Simulation summary

| formula | space group | system | method | remark | result |
|---|---|---|---|---|---|
| the reaction Rh(EtCp)(cod)* → Rh(cyclo[C(CHCH3)CHCHCHCH])(cod)* + H* on Rh(211) precovered with 1.1 (EtCp) per nm² | - | 1.78 nm² cell, cod: 1,5-cyclooctadiene | harmonic transition-state theory on r2SCAN+rVV10//rev-vdW-DF2 | the same calculation in rev-vdW-DF2 missed its lab check on clean surfaces' barriers; the slab's lower magnetic state isn't used; may be too fast, as any rise to the separated fragments isn't counted | log10 of the reactive sticking coefficient at 300 °C, neglecting site blocking by the layer 0.0 |
| rhombohedral Pb$_2$ZrTiO$_6$ | R3m | interstitial Co atom, in the growth that favours it most, with chemical potentials relative to the elements of 0 eV for Co | r2SCAN with HSE06 band edges | a lower state may be missing; not converged with the cell's size; not checked against measurements | formation energy at the VBM for charge state +6 -5.30 eV |
| (2×2)-O/Ru(0001), 0.25 ML in hcp hollow sites | - | band of the symmetric C-H stretch of CH3 bonded to Al (one mode per cell) at the reacting site after the step AlMe3 → AlMe2* + Me*, 1.0 nm² cell | DFT (PBEsol) | not checked against measurements; the product may have lower forms | IR intensity per cell with the field normal to the surface 3.5 km/mol |
| bare TiN(100) | - | one impact of a neutral 25 eV Cl atom, incident along the normal, on a line that passes 1.08 Å from N at the top and 1.12 Å from Ti 0.2 Å below the top, slab at 0 K | r2SCAN molecular dynamics | the total energy wasn't well conserved; an atom too slow to escape was removed all the same; one trajectory, not a mean | final E$_k$(remaining atoms) at t = 356 fs 7.12 eV; ΔPE at the last time step (356 fs) 6.61 eV; dissipated energy E$_{diss}$ from damping that mimics the surrounding solid (end of run, 356 fs) 10.87 eV |
| pristine (010) surface of β-Ga$_2$O$_3$ | - | ordered monolayer of the thiol C12H26S (R-SH → RS* + H*, R = dodecyl, H* on a surface anion), 2.91 molecules per nm², 2 per cell | optB88-vdW on rev-vdW-DF2 geometries | this kind of calculation missed its lab check; such changes were mostly too negative | WF shift vs. uncoated substrate (flat-band vacuum-level step) -1.26 eV |
| amorphous In-Zn oxide (In:Zn = 2:1) | - | In atom (bonded to 6 O; 3.47 Å from the defect) at interstitial H (charge -1; as a hydroxyl; nearest metals Zn at 2.3 Å, In at 2.5 Å, In at 2.7 Å, In at 2.8 Å and In at 2.9 Å) | LAK on r2SCAN geometries | such values missed their lab check, which had only other elements; a learned potential made the glass; it may ionize in a larger cell; metals trap two of the electrons, and in HSE06 such forms are almost never as stable as charge +1 | quadrupole coupling constant C_Q of ¹¹⁵In 187 MHz |
| Mo(100) + 7.6 H/nm² (adsorbed on the bare surface) | - | reaction 1/2 H2(g) → H(surface), 0.79 nm² cell | r2SCAN+rVV10 | this method missed its lab check; r2SCAN+rVV10's magnetism here may be an artefact | average reaction energy from zero to this coverage -0.72 eV; ΔE$_r$ averaged over the coverage interval starting at 5.1 nm⁻² and ending at this coverage -0.67 eV |
| α-cristobalite SiO2(101) with 4.9 single silanols per nm² | - | band of the C-H stretch of CH3 bonded to C (mixed with the antisymmetric C-H stretch of CH2 bonded to C and Zn; one mode per cell) at the reacting site after the step Hf-O-H* + ZnEt2 → Hf-O-ZnEt* + C2H6 (earlier: HfCl4 binds at O-H and loses Cl as HCl, then H2O replaces the grafted group's Cl with OH, releasing HCl (three times)), 1.6 nm² cell | rev-vdW-DF2 | such values missed their lab check in r2SCAN+rVV10; the product may have lower forms | harmonic wavenumber 2983 cm^-1 |
| the gas-phase ion-pair formation e⁻ + TeH(NiPr2) → Te(NiPr2)⁺ + H⁻ + e⁻ | - | - | CCSD(T)//ωB97X-D3(BJ) | not checked against measurements; a ground state's spin is unsure | E$_{th}$ (thermochemical, 0 K) 8.79 eV |
| alpha-Al$_2$O$_3$ | - | Ga–La defect pair (Ga$_{\mathrm{Al}}$–La$_{\mathrm{Al}}$), charge +1, spin 1/2, about C1 symmetry | DD-PBE0 on HSE06 geometries | - | total spin-up minus spin-down population of the Al atoms -0.01 electrons; total spin-up minus spin-down population of the Ga atoms -0.01 electrons; total spin-up minus spin-down population of the La atoms 0.02 electrons; total spin-up minus spin-down population of the O atoms 1.00 electrons |
| adsorbed Al3 cluster on the basal plane of monolayer 1T-HfS$_2$ | - | unreacted with the surface | r2SCAN+rVV10 | this method missed its lab check; the heaped form may be barely stable, or a saddle; the flat form isn't level | flat-lying to heaped or upright conversion energy 0.33 eV |
| Ga vacancy near the interface of SiO$_2$ on polar Al$_{0.25}$Ga$_{0.75}$N | - | 5.8 Å into the Al0.25Ga0.75N from interface 1, the metal face, (0001), of Al0.25Ga0.75N against SiO2, at a site bonded to 4 N | HISS | one site in one model; a metastable level in HSE06; the defect moves or rebonds away from this site; includes a wider rearrangement of the stack; not converged with the cell's size; an unsure charge correction; the same calculation in HSE06 missed its lab check | energy of the +3/+2 transition level relative to the valence-band edge of Al$_{0.25}$Ga$_{0.75}$N 1.73 eV |
| the aqueous cleavage of the Cd-Te bond of Cd(OH)(H2O)2-TeH (a cluster model of CdTe) by HF | - | 3 further explicit waters, etchant at 1 mol/L, a path on which the metal first binds the new group | ωB97M-V/SMD//B3LYP-D4 | this method missed its lab check; the change with temperature is unreliable; the metal has fewer neighbors than in many solids, so may react far more easily than its film; the metal may hold too few waters; ωB97M-V's barriers on metals are below measured ones | free energy of activation ΔG$_{act}$ (80 °C, max. rise from reactants or any prior minimum) 65.8 kJ mol⁻¹; log10 of the Eyring rate constant per bond (s⁻¹) at 80 °C and 1 M etchant 3.1 |
| Si at the Σ11 (332)[1-10] symmetric tilt grain boundary in fcc Al | - | substituting for Al, 2.67 solute atoms per nm² | r2SCAN + Landauer transport | this method missed its lab check on pure metals' clean boundaries; may not be converged | solute-induced increase in specific grain boundary resistance -0.016 fΩ m²; area-specific resistance 0.351 fΩ m²; mean reflection coefficient for electrons 32.8 %; Landauer conductance per unit cross-sectional area 0.9342 ×10¹⁵ S/m² |
| HfO$_2$($\bar{1}$11) (monoclinic, clean surface) | - | C atom (in C4H9O; bonded to O and 3 C) of reacted tBuOH (split into C4H9O (on Hf) and H (on O)), coverage 0.76 per nm² | PBEsol ΔSCF on r2SCAN+rVV10 geometries | not checked against measurements; other products may be lower | core-level C 1s binding-energy shift (relative to C bonded to O and 3 C in gaseous tBuOH) -0.74 eV |
| dimerized Ge(100)-(2×1) with one terminal Ge-Br bond per dimer atom | - | etch step (*Ge)2(*GeBr)GeBr + HF(g) → (*Ge)2GeBrF + *GeHBr (HF breaking the Ge-Ge dimer bond), 1.28 nm² cell | transition-state theory on r2SCAN+rVV10 | this method missed its lab check on barriers | log₁₀ of the barrier-crossing rate (s⁻¹ per free site) from the gas phase at 25 °C and 1 Torr -21.8; log₁₀ of the barrier-crossing rate (s⁻¹ per free site) from the gas phase at 250 °C and 1 Torr -11.2; log₁₀ of the barrier-crossing rate (s⁻¹ per free site) from the gas phase at 600 °C and 1 Torr -5.5; log10 of the rate constant in s⁻¹ for passage from the adsorbed state through the TS at 25 °C -16.7; log10 of the rate constant in s⁻¹ for passage from the adsorbed state through the TS at 250 °C -4.1; log10 of the rate constant in s⁻¹ for passage from the adsorbed state through the TS at 600 °C 2.6 |